{"formula": "near-interface V_S–F defect in an a-HfO2/ML MoS2 stack", "case": "at a depth of 1.5 Å in single-layer MoS2 from interface 1", "xc": "HISS", "remark": "one site in one model; not checked against measurements", "energy released on binding a free F atom, with the defect in charge state +1 both before and after [eV]": 5.40, "energy released on binding a free F atom, with the defect in charge state 0 both before and after [eV]": 4.45, "energy released on binding a free F atom, with the defect in charge state -2 both before and after [eV]": 3.17, "E_b relative to an isolated F atom (positive if bound), E_F at the valence-band maximum of monolayer MoS2 [eV]": 5.40, "binding energy (positive if bound) relative to a free F atom, Fermi level at mid-gap of monolayer MoS2 [eV]": 4.55, "E_b relative to an isolated F atom (positive if bound), E_F at the conduction-band minimum of monolayer MoS2 [eV]": 3.28}
{"formula": "defect complex of an oxygen vacancy and an added fluorine atom near the a-La2O3/a-SiO2 heterointerface", "case": "depth in a-La2O3 = 1.8 Å, relative to interface 1", "xc": "HISS", "remark": "one site in one model; a nearby site is lower; a lower state of another sort isn't counted; includes a wider rearrangement of the stack; not checked against measurements", "energy released on binding a free F atom, with the defect in charge state +1 both before and after [eV]": 7.46}
{"formula": "F-decorated N dangling bond with two Si neighbours near the interface of Si3N4 on the polar surfaces of GaN", "case": "5.4 Å into amorphous Si3N4 from interface 1 (Ga face, (0001), of GaN)", "xc": "HISS", "remark": "one site in one model; the site was built around H, so may be tight; a lower structure may be missing; the passivant doesn't stay bonded at the defect; the defect moves or rebonds away from this site; not checked against measurements", "energy released on binding a free F atom, with the defect in charge state -1 both before and after [eV]": 3.17, "energy gain on capture of a neutral F atom from vacuum (Fermi level at the centre of the GaN gap, positive if exothermic) [eV]": 2.99, "energy cost of removing the bound F as a free atom with E_F at the conduction band edge of GaN [eV]": 4.06}
{"formula": "nitrogen on the oxygen site with added fluorine near the interface of a-Al2O3 on a-InGaZnO4", "case": "depth in a-InGaZnO4 = 0.2 Å, relative to interface 1", "xc": "HISS", "remark": "one site in one model; includes a wider rearrangement of the stack; an unsure charge correction; its depth differs with its charge; not checked against measurements", "energy released on binding a free F atom, with the defect in charge state +6 both before and after [eV]": 5.33, "E_bind of F (isolated-atom reference, positive = stable against loss of the atom), E_F at the amorphous InGaZnO4 VBM [eV]": 3.47}
{"formula": "defect complex of an oxygen vacancy and an added fluorine atom near the a-La2O3/a-HfO2 heterointerface", "case": "depth in a-HfO2 = 0.5 Å, relative to interface 1", "xc": "HISS", "remark": "one site in one model; not checked against measurements", "energy released on binding a free F atom, with the defect in charge state +1 both before and after [eV]": 7.00, "binding energy E_b referenced to an isolated F atom, positive for a bound state, for the Fermi level at the conduction band minimum of amorphous La2O3 [eV]": 5.00}